First-principles data

At the rev-vdW-DF2 level, a freestanding sheet of BiNi2S (Pmma, orthorhombic) (2 ML) shows a cleavage energy of 0.5 J/m2.
At the rev-vdW-DF2 level, Hf2TiN2 (C2/m) shows a density of states within about 0.4 eV of the Fermi level of 0.441 states/eV per atom.
According to r2SCAN meta-GGA, the (11-20) surface of Ag4CuIn (P3m1) (7.3 Å film) has a work function of 4.2 eV.
According to r2SCAN meta-GGA, Ga on the In site (GaIn) (site 1 of 5) in Al2In5Sb7 (Cm, monoclinic) (1 out of 15) has a substitution energy of 0.0 eV.